Calculated properties

monoclinic Co-Cu-Al compound CoCu2Al4 (space group #12) | r2SCAN | lattice constant a 8.336 Å | lattice constant b 2.775 Å | lattice constant c 8.011 Å | density 5.277 g/cm³ | mean distance to the nearest neighbour 2.526 Å | β of the conventional cell 93.11 °
orthorhombic magnesium manganese oxide Mg3MnO4 (space group #47), (010) biaxial strain, ε = +0.8% | PBEsol | lattice constant a 3.024 Å | lattice constant b 4.232 Å | lattice constant c 6.100 Å | density 4.081 g/cm³ | mean distance to the nearest neighbour 2.109 Å | shortest distance from Mn to its first shell of neighbours 2.116 Å
orthorhombic Ru-Ir-Ni-Al compound RuIrNi2Al4 (space group #25) | r2SCAN | lattice constant a 2.982 Å | lattice constant b 4.112 Å | lattice constant c 8.222 Å | density 8.540 g/cm³ | mean distance to the nearest neighbour 2.504 Å | shortest distance from Ir to its first shell of neighbours 2.537 Å
Pt3Se4Te2 (space group Cm), at 4.5 GPa | r²SCAN+D3(BJ) | lattice constant a 11.72 Å | lattice constant b 3.827 Å | lattice constant c 8.186 Å | density 10.47 g/cm³ | mean distance to the nearest neighbour 2.546 Å | shortest distance from Pt to its first shell of neighbours 2.499 Å